Cu (Fm-3m), pair of substitutional Ta and P atoms on the Cu sublattice, supercell, N_sites = 108 / RPBE on rescaled r2SCAN geometries (remark: not checked against measurements; only an order of magnitude, with no vibrational entropy) / common logarithm of the equilibrium pair formation constant at 100 °C (pairs over the product of unbound solutes, each normalised per host atom, at infinite dilution): 5.9 / common logarithm of the equilibrium pair formation constant at 400 °C (pairs over the product of unbound solutes, each normalised per host atom, at infinite dilution): 3.7
Nb (Im-3m), Ti_Nb-O_i pair, supercell, N_sites = 108 / DFT (r2SCAN) (remark: not checked against measurements; only an order of magnitude, with no vibrational entropy) / common logarithm of the equilibrium pair formation constant at 100 °C (pairs over the product of unbound solutes, each normalised per host atom, at infinite dilution): 7.2 / common logarithm of the equilibrium pair formation constant at 400 °C (pairs over the product of unbound solutes, each normalised per host atom, at infinite dilution): 4.1
CuAl2 (I4/mcm), Mn_Cu-O_i pair, θ phase, 96-atom host supercell / PBEsol on rescaled r2SCAN geometries (remark: not checked against measurements; the functionals find different magnetic states; only an order of magnitude, with no vibrational entropy) / common logarithm of the equilibrium pair formation constant at 100 °C (pairs over the product of unbound solutes, each normalised per host atom, at infinite dilution): 2.8 / common logarithm of the equilibrium pair formation constant at 400 °C (pairs over the product of unbound solutes, each normalised per host atom, at infinite dilution): 2.2
Ru (P63/mmc), Si-F complex (substitutional Si and off-center substitutional F on two Ru sites), supercell, N_sites = 96 / RPBE on rescaled r2SCAN geometries (remark: not checked against measurements; may include binding to the vacancy beside F; the interaction reaches far, so further shells and periodic images may matter; only an order of magnitude, with no vibrational entropy) / common logarithm of the equilibrium pair formation constant at 100 °C (pairs over the product of unbound solutes, each normalised per host atom, at infinite dilution): 6.5 / common logarithm of the equilibrium pair formation constant at 400 °C (pairs over the product of unbound solutes, each normalised per host atom, at infinite dilution): 3.9